{"compound": "sapphire (alumina)", "system": "N_O-Zr_Al, charge +1, spin 1/2, about C1 symmetry, nucleus: Al with 5 O at 1.81 to 2.03 Å and 1 N at 1.93 Å, 1.93 Å from the atom with the most spin", "method": "PBEsol on HSE06 geometries", "remark": "the isotropic part lacks core polarization", "isotropic hyperfine parameter a for ²⁷Al [MHz]": -20.7, "axial part b of the aluminum-27 hyperfine interaction (A∥ = A_iso + 2b) [MHz]": 1.15}